DFT results

With ωB97M-V//ωB97X-D3(BJ), we obtain for the dipolar dissociation (DD) of an isolated ZnH(NiPr<sub>2</sub>) molecule by electron impact to give ZnH⁻ and isomerized NiPr<sub>2</sub>⁺ (remark: not checked against measurements) a thermochemical threshold energy at 0 K of 7.36 eV.

Calculations on gas-phase dissociative attachment (e + GeH<sub>2</sub>(OH)<sub>2</sub> → OH + GeH<sub>2</sub>(OH)⁻) with B2GP-PLYP-D3(BJ)//ωB97X-D3(BJ) (remark: not checked against measurements) yield a thermochemical threshold energy at 0 K of 2.85 eV.

With B2GP-PLYP-D3(BJ)//ωB97X-D3(BJ), we obtain for the gas-phase dissociative electron attachment e⁻ + Ir(O)H → IrH⁻ + O (remark: not checked against measurements; spin-contaminated) a thermochemical threshold energy at 0 K of 3.67 eV.

Calculations on the gas-phase dissociative electron attachment e⁻ + APTES → Si(OEt)3⁻ + NH2CH2CH2CH2 (parent molecule: (3-aminopropyl)triethoxysilane) with PBE0-D3(BJ)//ωB97X-D3(BJ) (remark: not checked against measurements) yield a thermochemical threshold energy at 0 K of 2.52 eV.

Calculations on Br⁻ formation from gaseous SiHF<sub>2</sub>Br by electron-induced ion-pair dissociation, leaving SiHF<sub>2</sub>⁺ with PBE0-D3(BJ)//ωB97X-D3(BJ) (remark: not checked against measurements) yield a thermochemical threshold energy at 0 K of 9.39 eV.

With B2GP-PLYP-D3(BJ)//ωB97X-D3(BJ), we obtain for the gas-phase dissociative electron attachment e⁻ + SnCl3(NHMe) → SnCl3 + NHMe⁻ (remark: not checked against measurements) a thermochemical threshold energy at 0 K of 2.38 eV.

Calculations on the gas-phase dissociative ionization e⁻ + Ir(acac)(C4H6) → Ir(acac) + 1,3-C4H6⁺ + 2 e⁻ (acac: acetylacetonato, ligand: butadiene) with PBE0-D3(BJ)//ωB97X-D3(BJ) (remark: not checked against measurements) yield a thermochemical threshold energy at 0 K of 12.92 eV.

Calculations on the gas-phase ion-pair formation e⁻ + SnHEt2 → SnHEt⁻ + C2H5⁺ + e⁻ with PBE0-D3(BJ)//ωB97X-D3(BJ) (remark: not checked against measurements) yield a thermochemical threshold energy at 0 K of 8.68 eV.

Calculations on the dipolar dissociation (DD) channel e⁻ + Ni(CO)<sub>3</sub>(PF<sub>3</sub>) → [PF<sub>3</sub>]⁻ + [Ni(CO)<sub>3</sub>]⁺ + e⁻ (gas phase) with PBE0-D3(BJ)//ωB97X-D3(BJ) (remark: not checked against measurements; the double hybrid and the other functionals disagree) yield a thermochemical threshold energy at 0 K of 9.20 eV.

With PBE0-D3(BJ)//ωB97X-D3(BJ), we obtain for Cl⁻ formation from gaseous WH<sub>2</sub>Cl<sub>4</sub> by electron-induced ion-pair dissociation, leaving WH<sub>2</sub>Cl<sub>3</sub>⁺ (remark: not checked against measurements) a thermochemical threshold energy at 0 K of 7.41 eV.

With PBE0-D3(BJ)//ωB97X-D3(BJ), we obtain for the gas-phase dissociative ionization e⁻ + InH2Me → InH2 + CH3⁺ + 2 e⁻ (remark: not checked against measurements) a thermochemical threshold energy at 0 K of 12.62 eV.

Calculations on the reaction NCl<sub>3</sub>(g) + e⁻ → NCl<sub>2</sub>⁻(g, weakly bound fragment complex) + Cl(g) with PBE0-D3(BJ)//ωB97X-D3(BJ) (remark: not checked against measurements) yield a thermochemical threshold energy at 0 K of -0.67 eV.

With CCSD(T)//ωB97X-D3(BJ), we obtain for the gas-phase dissociative ionization e⁻ + BF3(SMe2) → BF3⁺ + Me2S + 2 e⁻ (remark: not checked against measurements) a thermochemical threshold energy at 0 K of 16.00 eV.

Calculations on dissociative ionization of gaseous PFCl<sub>2</sub> into PCl<sub>2</sub> + F⁺ + 2 e⁻ by electron impact with CCSD(T)//ωB97X-D3(BJ) (remark: not checked against measurements) yield a thermochemical threshold energy at 0 K of 22.32 eV.

With ωB97M-V//ωB97X-D3(BJ), we obtain for the gas-phase dissociative ionization e⁻ + TiH2F → TiHF + H⁺ + 2 e⁻ (remark: not checked against measurements; an electronic state is unsure) a thermochemical threshold energy at 0 K of 16.13 eV.

With PBE0-D3(BJ)//ωB97X-D3(BJ), we obtain for the gas-phase dissociative ionization e⁻ + CBr2I2 → CBrI2⁺ + Br + 2 e⁻ a thermochemical threshold energy at 0 K of 9.70 eV.

With r2SCAN-D4//ωB97X-D3(BJ), we obtain for the electron-induced cleavage of a free PO<sub>2</sub>(OH) molecule into neutral PO<sub>2</sub>, the OH⁺ fragment ion and 2 outgoing electrons (remark: not checked against measurements) a thermochemical threshold energy at 0 K of 17.33 eV.

With ωB97M-V//ωB97X-D3(BJ), we obtain for dissociative ionization of gaseous IrCl(CO)<sub>3</sub> into Ir(CO)<sub>3</sub> + Cl⁺ + 2 e⁻ by electron impact (remark: not checked against measurements) a thermochemical threshold energy at 0 K of 17.03 eV.

With B2GP-PLYP-D3(BJ)//ωB97X-D3(BJ), we obtain for the gas-phase dissociative electron attachment e⁻ + VOCl2 → VOCl + Cl⁻ (remark: not checked against measurements) a thermochemical threshold energy at 0 K of 0.76 eV.

With r2SCAN-D4//ωB97X-D3(BJ), we obtain for the gas-phase dissociative ionization e⁻ + SiCpMe3 → SiMe3⁺ + Cp + 2 e⁻ (remark: not checked against measurements) a thermochemical threshold energy at 0 K of 9.26 eV.

With r2SCAN-D4//ωB97X-D3(BJ), we obtain for the gas-phase dissociative electron attachment e⁻ + BMeI2 → BI2 + CH3⁻ (remark: not checked against measurements) a thermochemical threshold energy at 0 K of 4.14 eV.

With ωB97M-V//ωB97X-D3(BJ), we obtain for the gas-phase dissociative electron attachment e⁻ + ReO3(OMe) → ReO2(OMe) + O⁻ (remark: not checked against measurements) a thermochemical threshold energy at 0 K of 4.15 eV.

With B2GP-PLYP-D3(BJ)//ωB97X-D3(BJ), we obtain for gas-phase negative ion formation via e⁻ + CHFBr → CFBr⁻ + H (remark: not checked against measurements) a thermochemical threshold energy at 0 K of 1.94 eV.

With CCSD(T)//ωB97X-D3(BJ), we obtain for the gas-phase dissociative electron attachment e⁻ + MoF3Cl → MoF2Cl⁻ + F (remark: not checked against measurements) a thermochemical threshold energy at 0 K of 2.77 eV.